DFT results

Crystal, System, Method, Remark, Initial-state O 1s core-level shift (CLS) from the mean O binding energy in the defect-free film [eV], Initial-state oxygen 1s core-electron binding energy minus that of the same atom without the defect [eV]
InGaZnO4 in the amorphous state, "O atom (bonded to 1 In and 2 Ga; 2.82 Å from the defect) at an O vacancy holding one H (charge -1; as H on metal; the missing O was bonded to 3 In and 1 Zn; nearest metals In at 2.1 Å, Zn at 2.3 Å, In at 2.5 Å, In at 2.8 Å and Ga at 3.0 Å)", r2SCAN, "not checked against measurements; a learned potential made the glass; it may ionize in a larger cell; metals trap two of the electrons, and in HSE06 such forms are almost never as stable as charge +1; includes a lasting rearrangement of the glass; without the cell's charged background, about 0.2 eV higher per unit of positive charge; with the core hole its sign may differ", 0.25, 0.13